formula & space group & case & theory & remark & ionization potential [eV] \\
\hline
rhombohedral LuNb₆Cl₁₈ & R3̄, #148 & (101̄1) surface, Cl termination above Lu, from the bulk band edges & r2SCAN+rVV10 & - & 5.64 \\
barite-type BaBeF₄ & - & (001) surface, F termination above F and Ba, from the bulk band edges & DFT-HSE06 & - & 9.97 \\
rhombohedral MgPdO₃ & R3c, #161 & (101̄1) surface, O termination above Pd, O and Mg, from the bulk band edges & DFT-HSE06 & - & 7.26 \\
orthorhombic Ba₂LaAlSe₅ & Cmc2₁, #36 & (010) surface, LaSe termination above Se, from the bulk band edges & r2SCAN+rVV10 & - & 5.25 \\
orthorhombic GaAl₄P₅ & Imm2, #44 & (100) surface, GaAl₄P₅ termination above GaAl₄P₅, from the bulk band edges & DFT-HSE06 & - & 6.11 \\
cubic Zn₂Ge₃O₈ & P4₃32, #212 & (110) surface, a half-occupied layer of Ge₄O₄ termination above 2 O, from the bulk band edges & DFT-HSE06 & - & 8.51 \\
Sr14Al8Ge3 & R-3 & (10-11) surface, ending in Sr2Al (out of Sr3Al2) over Al, from the bulk band edges & DFT-r2SCAN & - & 3.02 \\
Pb3SnTe4 & Pmn21 & (010) surface, ending in Te over Sn, from the bulk band edges & r2SCAN+rVV10 & - & 4.59 \\
tetragonal CdZnSi₂As₄ & I4̄, #82 & (110) surface, CdSiAs₂ termination above As, from the bulk band edges & DFT-r2SCAN & - & 5.16 \\
trigonal CaCu₂F₉ & P321, #150 & (011̄1) surface, F termination above 3 F, from the bulk band edges & DFT-HSE06 & The work function lies outside the usual range, so it may be wrong; The electron affinity lies outside the usual range, so it may be wrong & 9.53 \\
triclinic Ca₃Cr₃(PO₄)₄ & P1̄, #2 & (010) surface, Cr₂O termination above 2 O, from the bulk band edges & r2SCAN+U & - & 5.39 \\
MgB9N & R-3m & (01-12) surface, ending in Mg (out of MgN) over N (out of MgN) and B, from the bulk band edges & DFT-HSE06 & - & 5.14 \\